Simulation summary

rhodium silicide (RhSi) in Pnma, Si$_{\mathrm{Rh}}$ by r2SCAN + dilute-defect thermodynamics with r2SCAN vibrations (remark: not checked against measurements) → log10 of the equilibrium concentration per lattice site at 400 °C (stoichiometric crystal) -20.5, log10 of the equilibrium concentration per lattice site at 400 °C (0.2 at.% excess Rh) -40.0, log10 of the equilibrium concentration per lattice site at 400 °C (0.2 at.% excess Si) -2.7
HfAl in Cmcm, Hf on Al's site paired with interstitial Al, lowest such form found by r2SCAN + dilute-defect thermodynamics with r2SCAN vibrations (remark: not checked against measurements) → log10 of the equilibrium concentration per lattice site at 400 °C (stoichiometric crystal) -28.5, log10 of the equilibrium concentration per lattice site at 400 °C (0.2 at.% excess Al) -31.9, log10 of the equilibrium concentration per lattice site at 400 °C (0.2 at.% excess Hf) -25.0
lutetium monosilicide (LuSi) in Cmcm, Lu substituting for Si and paired with an Si self-interstitial, minimum-energy arrangement from the configurations searched by r2SCAN + dilute-defect thermodynamics with r2SCAN vibrations (remark: not checked against measurements) → log10 of the equilibrium concentration per lattice site at 400 °C (stoichiometric crystal) -47.6, log10 of the equilibrium concentration per lattice site at 400 °C (0.2 at.% excess Lu) -34.9, log10 of the equilibrium concentration per lattice site at 400 °C (0.2 at.% excess Si) -56.2
trimolybdenum silicide (Mo$_{3}$Si) in Pm-3n, Mo$_{\mathrm{Si}}$ by r2SCAN + dilute-defect thermodynamics with r2SCAN vibrations (remark: not checked against measurements) → log10 of the equilibrium concentration per lattice site at 400 °C (stoichiometric crystal) -12.6, log10 of the equilibrium concentration per lattice site at 400 °C (0.2 at.% excess Mo) -2.7, log10 of the equilibrium concentration per lattice site at 400 °C (0.2 at.% excess Si) -22.5
Cu3Al in Pmmn, interstitial Cu, in an open site, not as a dumbbell, lowest such form found, with the a axis shorter than b by RPBE + dilute-defect thermodynamics with r2SCAN vibrations (remark: not checked against measurements) → log10 of the equilibrium concentration per lattice site at 400 °C (stoichiometric crystal) -17.1, log10 of the equilibrium concentration per lattice site at 400 °C (0.2 at.% excess Al) -17.2, log10 of the equilibrium concentration per lattice site at 400 °C (0.2 at.% excess Cu) -17.1
Mo3Al in Pm-3n, Al on Mo's site by r2SCAN + dilute-defect thermodynamics with r2SCAN vibrations (remark: not checked against measurements) → log10 of the equilibrium concentration per lattice site at 400 °C (stoichiometric crystal) -9.4, log10 of the equilibrium concentration per lattice site at 400 °C (0.2 at.% excess Al) -2.7, log10 of the equilibrium concentration per lattice site at 400 °C (0.2 at.% excess Mo) -16.0
osmium monosilicide (OsSi) in Pm-3m, V$_{\mathrm{Si}}$ by PBEsol + dilute-defect thermodynamics with r2SCAN vibrations (remark: the same calculation in r2SCAN missed its lab check on diffusion in compounds; uses lower magnetic states in which it wasn't relaxed) → log10 of the equilibrium concentration per lattice site at 400 °C (stoichiometric crystal) -8.8, log10 of the equilibrium concentration per lattice site at 400 °C (0.2 at.% excess Os) -2.4, log10 of the equilibrium concentration per lattice site at 400 °C (0.2 at.% excess Si) -15.1
Al$_{4}$Ca in I4/mmm, Ca$_{\mathrm{Al}}$, site symmetry 4mm, multiplicity 4 by PBEsol + dilute-defect thermodynamics with r2SCAN vibrations (remark: not checked against measurements) → log10 of the equilibrium concentration per lattice site at 400 °C (stoichiometric crystal) -22.8, log10 of the equilibrium concentration per lattice site at 400 °C (0.2 at.% excess Al) -25.0, log10 of the equilibrium concentration per lattice site at 400 °C (0.2 at.% excess Ca) -12.0
scandium trialuminide (Al$_{3}$Sc) in Pm-3m, Al$_{\mathrm{Sc}}$ by PBEsol + dilute-defect thermodynamics with r2SCAN vibrations (remark: not checked against measurements) → log10 of the equilibrium concentration per lattice site at 400 °C (stoichiometric crystal) -12.0, log10 of the equilibrium concentration per lattice site at 400 °C (0.2 at.% excess Al) -2.9, log10 of the equilibrium concentration per lattice site at 400 °C (0.2 at.% excess Sc) -20.4
zirconium monosilicide (ZrSi) in Cmcm, Si$_{\mathrm{i}}$, lowest-energy non-dumbbell interstitial found, in an open site by PBEsol + dilute-defect thermodynamics with r2SCAN vibrations (remark: not checked against measurements) → log10 of the equilibrium concentration per lattice site at 400 °C (stoichiometric crystal) -30.8, log10 of the equilibrium concentration per lattice site at 400 °C (0.2 at.% excess Si) -22.0, log10 of the equilibrium concentration per lattice site at 400 °C (0.2 at.% excess Zr) -46.1
PtAl2 in Fm-3m, Pt vacancy by PBEsol + dilute-defect thermodynamics with r2SCAN vibrations (remark: the same calculation in r2SCAN missed its lab check on diffusion in compounds) → log10 of the equilibrium concentration per lattice site at 400 °C (stoichiometric crystal) -12.1, log10 of the equilibrium concentration per lattice site at 400 °C (0.2 at.% excess Al) -9.9, log10 of the equilibrium concentration per lattice site at 400 °C (0.2 at.% excess Pt) -13.2
tantalum trialuminide (Al$_{3}$Ta) in I4/mmm, Ta$_{\mathrm{i}}$, Ta-Al dumbbell on the Al site, approximately along ⟨001⟩, D0_22 structure by r2SCAN + dilute-defect thermodynamics with r2SCAN vibrations (remark: not checked against measurements) → log10 of the equilibrium concentration per lattice site at 400 °C (stoichiometric crystal) -50.4, log10 of the equilibrium concentration per lattice site at 400 °C (0.2 at.% excess Al) -57.8, log10 of the equilibrium concentration per lattice site at 400 °C (0.2 at.% excess Ta) -44.8
dizirconium silicide (Zr$_{2}$Si) in I4/mcm, Zr$_{\mathrm{Si}}$ by PBEsol + dilute-defect thermodynamics with r2SCAN vibrations (remark: not checked against measurements) → log10 of the equilibrium concentration per lattice site at 400 °C (stoichiometric crystal) -20.3, log10 of the equilibrium concentration per lattice site at 400 °C (0.2 at.% excess Si) -35.2, log10 of the equilibrium concentration per lattice site at 400 °C (0.2 at.% excess Zr) -2.7
CoSi2 in Fm-3m, Si vacancy by r2SCAN + dilute-defect thermodynamics with r2SCAN vibrations (remark: this method missed its lab check on diffusion in compounds; the vibrations may not be converged with the k-points) → log10 of the equilibrium concentration per lattice site at 400 °C (stoichiometric crystal) -17.8, log10 of the equilibrium concentration per lattice site at 400 °C (0.2 at.% excess Co) -15.8, log10 of the equilibrium concentration per lattice site at 400 °C (0.2 at.% excess Si) -19.1
Ni$_{2}$Al$_{3}$ in P-3m1, Al$_{\mathrm{i}}$, lowest-energy non-dumbbell interstitial found, in an open site by r2SCAN + dilute-defect thermodynamics with r2SCAN vibrations (remark: not checked against measurements) → log10 of the equilibrium concentration per lattice site at 400 °C (stoichiometric crystal) -4.6, log10 of the equilibrium concentration per lattice site at 400 °C (0.2 at.% excess Al) -3.8, log10 of the equilibrium concentration per lattice site at 400 °C (0.2 at.% excess Ni) -5.7
calcium disilicide (CaSi$_{2}$) in R-3m, Si$_{\mathrm{Ca}}$ by RPBE + dilute-defect thermodynamics with r2SCAN vibrations (remark: not checked against measurements) → log10 of the equilibrium concentration per lattice site at 400 °C (stoichiometric crystal) -10.4, log10 of the equilibrium concentration per lattice site at 400 °C (0.2 at.% excess Ca) -19.8, log10 of the equilibrium concentration per lattice site at 400 °C (0.2 at.% excess Si) -5.7
titanium monosilicide (TiSi) in Pnma, Ti$_{\mathrm{i}}$, Ti-Ti dumbbell interstitial at an Ti site, most stable configuration found by RPBE + dilute-defect thermodynamics with r2SCAN vibrations (remark: not checked against measurements) → log10 of the equilibrium concentration per lattice site at 400 °C (stoichiometric crystal) -39.9, log10 of the equilibrium concentration per lattice site at 400 °C (0.2 at.% excess Si) -49.4, log10 of the equilibrium concentration per lattice site at 400 °C (0.2 at.% excess Ti) -30.2
Os2Al3 in I4/mmm, Os on Al's site, site of multiplicity 4 and symmetry 4mm by r2SCAN + dilute-defect thermodynamics with r2SCAN vibrations (remark: not checked against measurements; uses lower magnetic states in which it wasn't relaxed) → log10 of the equilibrium concentration per lattice site at 400 °C (stoichiometric crystal) -15.8, log10 of the equilibrium concentration per lattice site at 400 °C (0.2 at.% excess Al) -24.0, log10 of the equilibrium concentration per lattice site at 400 °C (0.2 at.% excess Os) -7.7
CuAl in C2/m, interstitial Cu, in an open site, not as a dumbbell, lowest such form found, cell with β = 125° by PBEsol + dilute-defect thermodynamics with r2SCAN vibrations (remark: not checked against measurements) → log10 of the equilibrium concentration per lattice site at 400 °C (stoichiometric crystal) -3.9, log10 of the equilibrium concentration per lattice site at 400 °C (0.2 at.% excess Al) -4.5, log10 of the equilibrium concentration per lattice site at 400 °C (0.2 at.% excess Cu) -3.4
dinickel silicide (Ni$_{2}$Si) in Pnma, Ni$_{\mathrm{i}}$, (Ni-Ni)_Ni dumbbell interstitial, ~⟨010⟩ orientation by RPBE + dilute-defect thermodynamics with r2SCAN vibrations (remark: not checked against measurements) → log10 of the equilibrium concentration per lattice site at 400 °C (stoichiometric crystal) -19.7, log10 of the equilibrium concentration per lattice site at 400 °C (0.2 at.% excess Ni) -18.4, log10 of the equilibrium concentration per lattice site at 400 °C (0.2 at.% excess Si) -23.5
Al$_{3}$Ni in Pnma, Ni$_{\mathrm{Al}}$, Wyckoff multiplicity 4, site symmetry .m. by RPBE + dilute-defect thermodynamics with r2SCAN vibrations (remark: not checked against measurements) → log10 of the equilibrium concentration per lattice site at 400 °C (stoichiometric crystal) -9.4, log10 of the equilibrium concentration per lattice site at 400 °C (0.2 at.% excess Al) -14.8, log10 of the equilibrium concentration per lattice site at 400 °C (0.2 at.% excess Ni) -5.4
Al3Lu in Pm-3m, Lu vacancy by RPBE + dilute-defect thermodynamics with r2SCAN vibrations (remark: the same calculation in r2SCAN missed its lab check on diffusion in compounds) → log10 of the equilibrium concentration per lattice site at 400 °C (stoichiometric crystal) -8.7, log10 of the equilibrium concentration per lattice site at 400 °C (0.2 at.% excess Al) -3.4, log10 of the equilibrium concentration per lattice site at 400 °C (0.2 at.% excess Lu) -15.8
AuAl in P2$_{1}$/m, Al$_{\mathrm{Au}}$, monoclinic cell with β = 92°, site of point symmetry m and multiplicity 2, lowest such form identified by RPBE + dilute-defect thermodynamics with r2SCAN vibrations (remark: not checked against measurements) → log10 of the equilibrium concentration per lattice site at 400 °C (stoichiometric crystal) -5.5, log10 of the equilibrium concentration per lattice site at 400 °C (0.2 at.% excess Al) -3.0, log10 of the equilibrium concentration per lattice site at 400 °C (0.2 at.% excess Au) -9.5
Ni$_{5}$Al$_{3}$ in Cmmm, Ni$_{\mathrm{i}}$, Ni split interstitial (Ni-Ni dumbbell on Ni site) near ⟨010⟩, with a < b by PBEsol + dilute-defect thermodynamics with r2SCAN vibrations (remark: not checked against measurements) → log10 of the equilibrium concentration per lattice site at 400 °C (stoichiometric crystal) -25.2, log10 of the equilibrium concentration per lattice site at 400 °C (0.2 at.% excess Al) -25.7, log10 of the equilibrium concentration per lattice site at 400 °C (0.2 at.% excess Ni) -24.7
titanium trialuminide (Al$_{3}$Ti) in I4/mmm, V$_{\mathrm{Al}}$, Wyckoff site of multiplicity 2 (4/mmm) in the D022-ordered structure by r2SCAN + dilute-defect thermodynamics with r2SCAN vibrations (remark: this method missed its lab check on diffusion in compounds; uses lower magnetic states in which it wasn't relaxed) → log10 of the equilibrium concentration per lattice site at 400 °C (stoichiometric crystal) -17.3, log10 of the equilibrium concentration per lattice site at 400 °C (0.2 at.% excess Al) -19.1, log10 of the equilibrium concentration per lattice site at 400 °C (0.2 at.% excess Ti) -15.5
palladium monosilicide (PdSi) in Pnma, Si$_{\mathrm{i}}$, lowest-energy non-dumbbell interstitial found, in an open site by r2SCAN + dilute-defect thermodynamics with r2SCAN vibrations (remark: not checked against measurements) → log10 of the equilibrium concentration per lattice site at 400 °C (stoichiometric crystal) -20.8, log10 of the equilibrium concentration per lattice site at 400 °C (0.2 at.% excess Pd) -24.9, log10 of the equilibrium concentration per lattice site at 400 °C (0.2 at.% excess Si) -17.5
ruthenium monosilicide (RuSi) in Pm-3m, Si$_{\mathrm{Ru}}$ by r2SCAN + dilute-defect thermodynamics with r2SCAN vibrations (remark: not checked against measurements) → log10 of the equilibrium concentration per lattice site at 400 °C (stoichiometric crystal) -19.7, log10 of the equilibrium concentration per lattice site at 400 °C (0.2 at.% excess Ru) -20.5, log10 of the equilibrium concentration per lattice site at 400 °C (0.2 at.% excess Si) -18.8
Rh$_{2}$Si in Pnma, Si$_{\mathrm{i}}$, Si-Si dumbbell interstitial at an Si site, most stable configuration found by r2SCAN + dilute-defect thermodynamics with r2SCAN vibrations (remark: not checked against measurements) → log10 of the equilibrium concentration per lattice site at 400 °C (stoichiometric crystal) -28.1, log10 of the equilibrium concentration per lattice site at 400 °C (0.2 at.% excess Rh) -33.4, log10 of the equilibrium concentration per lattice site at 400 °C (0.2 at.% excess Si) -17.7
hafnium monosilicide (HfSi) in Pnma, Hf$_{\mathrm{Si}}$ by PBEsol + dilute-defect thermodynamics with r2SCAN vibrations (remark: not checked against measurements) → log10 of the equilibrium concentration per lattice site at 400 °C (stoichiometric crystal) -36.1, log10 of the equilibrium concentration per lattice site at 400 °C (0.2 at.% excess Hf) -6.8, log10 of the equilibrium concentration per lattice site at 400 °C (0.2 at.% excess Si) -53.9
Al3Y in P63/mmc, Y vacancy by r2SCAN + dilute-defect thermodynamics with r2SCAN vibrations (remark: this method missed its lab check on diffusion in compounds) → log10 of the equilibrium concentration per lattice site at 400 °C (stoichiometric crystal) -13.2, log10 of the equilibrium concentration per lattice site at 400 °C (0.2 at.% excess Al) -6.4, log10 of the equilibrium concentration per lattice site at 400 °C (0.2 at.% excess Y) -25.9
Al$_{3}$Hf in I4/mmm, Al$_{\mathrm{Hf}}$, TiAl3 prototype, Pearson symbol tI8 by RPBE + dilute-defect thermodynamics with r2SCAN vibrations (remark: not checked against measurements) → log10 of the equilibrium concentration per lattice site at 400 °C (stoichiometric crystal) -13.0, log10 of the equilibrium concentration per lattice site at 400 °C (0.2 at.% excess Al) -2.7, log10 of the equilibrium concentration per lattice site at 400 °C (0.2 at.% excess Hf) -18.5
Al3Nb in I4/mmm, Al on Nb's site, D022 structure by RPBE + dilute-defect thermodynamics with r2SCAN vibrations (remark: not checked against measurements) → log10 of the equilibrium concentration per lattice site at 400 °C (stoichiometric crystal) -17.6, log10 of the equilibrium concentration per lattice site at 400 °C (0.2 at.% excess Al) -5.7, log10 of the equilibrium concentration per lattice site at 400 °C (0.2 at.% excess Nb) -26.6